Simulation summary

| Crystal | Symmetry | Case | Functional | Remark | Result |
|---|---|---|---|---|---|
| Pd2RuSc3 | P4/mmm, No. 123 | - | DFT-PBEsol | - | density of states within about 0.4 eV of the Fermi level 0.504 states/eV per atom |
| In4Se3S | - | Sb_Se (site 3 of 3) in a sheet, 1 in 12 | DFT-PBEsol | doubtful | ionization energy 5.76 eV |
| Fe2CrVTa4 | P4/mmm, No. 123 | - | DFT-r2SCAN | doubtful: the cells may be in different spin or electronic states, so their differences needn't come from the stated change | energy of mixing from Ta2CrFe and Ta2VFe in the Pm-3m structure -1.510 meV/atom |
| Rh5ZrSi | P4/mmm, No. 123 | Ar_i (q = 0), 28-atom cell | LAK | - | density of states within about 0.4 eV of the Fermi level 0.683 states/eV per atom |
| Sr3Ba11 | C2/m, No. 12 | - | DFT-r2SCAN | - | density of states within about 0.4 eV of the Fermi level 1.738 states/eV per atom |
| TaTiSi | P31m, No. 157 | Sb_Si (6-fold site), 1 in 9 | DFT-r2SCAN | doubtful: the average over energy may be far from the value at the Fermi level itself, and can even change the other way | density of states within about 0.4 eV of the Fermi level 0.757 states/eV per atom |
| SnVNbTi | F-43m, No. 216 | Nb_Ti (q = 0), 32-atom cell, from the pure elements | PET-OMat-S (machine-learned potential) | - | formation energy 0.78 eV |
| PrAuAl | Pnma | - | DFT-PBEsol | - | density of states within about 0.4 eV of the Fermi level 2.454 states/eV per atom; spin polarisation near the Fermi level 71.61 %; largest spin moment on one atom 2.094 μB |